{"compound": "amorphous TiO2 with 4.1 OH per nm², carrying the product of O-H* + Mo(PhEt)2 → O-Mo(PhEt)(PhEt·H)*", "system": "H2 adsorbed, 1.46 nm² cell", "method": "r²SCAN+rVV10", "remark": "one patch of a glass that a learned potential made; the precursor's own reaction is doubtful", "min. d(H···H) between adsorbate and surface [Å]": 2.49, "q_Bader of the adsorbed molecule [e]": 0.00}
{"compound": "OH-terminated amorphous Al2O3 (7.2 OH nm⁻²)", "system": "H2 adsorbed on a full inhibitor layer of 1-octanethiol (bound by OctSH + OH* → C8H17S* + H2O; 4.5 per nm²), surface cell area 1.11 nm²", "method": "r²SCAN+rVV10", "remark": "one patch of a glass that a learned potential made; the slab has a lower form", "min. d(H···H) between adsorbate and surface [Å]": 2.18, "q_Bader of the adsorbed molecule [e]": -0.01}
{"compound": "hydroxylated monoclinic ZrO2(-111), with 4.5 bridging OH per nm², carrying the product of O-H* + Mo(NtBu)2(NMe2)2 → O-Mo(NtBu)2(NMe2)* + HNMe2", "system": "H2 adsorbed, surface cell area 1.33 nm²", "method": "r²SCAN+rVV10", "min. d(H···H) between adsorbate and surface [Å]": 2.15, "q_Bader of the adsorbed molecule [e]": 0.00}
{"compound": "AlN(0001), with NH2 on three in four of the top Al atoms and NH3 on the rest, carrying the product of Ru(dmbd)(CO)3 → Ru(dmbd)(CO)2* + CO", "system": "H2 adsorbed, 1.00 nm² cell", "method": "r²SCAN+rVV10", "remark": "the polar slab has an unscreened field; the precursor's own reaction is doubtful", "min. d(H···H) between adsorbate and surface [Å]": 2.48, "q_Bader of the adsorbed molecule [e]": 0.00}
{"compound": "amorphous SiO2 with 4.1 OH per nm²", "system": "trihydrido(trimethylamine)aluminium adsorbed on a full inhibitor layer of (dimethylamino)trimethylsilane (bound by SiMe3(NMe2) + H* → SiC3H9* + C2H7N; 2.8 per nm²), less one molecule per cell,, 1.45 nm² cell", "method": "r²SCAN+rVV10", "remark": "one patch of a glass that a learned potential made; the slab has a lower form", "min. d(H···H) between adsorbate and surface [Å]": 1.54, "h(Al) of the precursor above the uppermost heavy atom of the unperturbed layer [Å]": 1.0, "q_Bader of the adsorbed molecule [e]": 0.06}